According to transition-state theory on optB88-vdW//r2SCAN+rVV10, tricarbonyl(trimethylenemethane)ruthenium adsorbed on a full inhibitor layer of (dimethylamino)trimethylsilane (bound by SiMe3(NMe2) → SiC5H14N* + ½ H2; 1.9 per nm²), less one molecule per cell, on clean Ir(111) (simulation cell cross-section 1.59 nm²) (remark: not checked against measurements; with estimated vibrations) has an Arrhenius activation energy for molecular desorption (250 °C) of 1.08 eV, a decadic logarithm of the molecular desorption rate constant in s⁻¹ at 150 °C of 5.9, a decadic logarithm of the molecular desorption rate constant in s⁻¹ at 250 °C of 8.4 and a decadic logarithm of the molecular desorption rate constant in s⁻¹ at 350 °C of 10.1.

According to rev-vdW-DF2//r2SCAN+rVV10, the reaction Ru(EtCp)2 → C14H17Ru* + H* (by C-H scission; Ru(EtCp)2 = bis(ethylcyclopentadienyl)ruthenium) at a full inhibitor layer of butanethiol (bound by BuSH → C4H9S* + ½ H2; 7.0 per nm²) on clean Rh(111) (simulation cell cross-section 0.99 nm²) (remark: not checked against measurements; a surface atom is drawn up, over an unknown barrier; from a constrained structure, not a true saddle; its electronic state is in doubt; r2SCAN+rVV10's magnetism here may be an artefact) has a transition-state energy referenced to the reactants at infinite separation of 4.79 eV, an activation energy from the adsorbed state of 5.32 eV and a change in transition-state energy on inhibition, inhibited minus uninhibited, most favourable site on each surface of 6.22 eV.